compound, case, method, remark, "segregation energy E_seg (zero: solute substituting in bulk CoSi₂, negative: bound) [eV]"
C1 (CaF2-type) CoSi₂ with C substituted on Si sites at the Σ11 (113)[11̄0] symmetric tilt grain boundary, "substituting for Si 2.2 Å from the boundary plane, one solute atom per 0.94 nm²", r2SCAN, not checked against measurements; the solute relaxes over 1 Å off that site, 0.03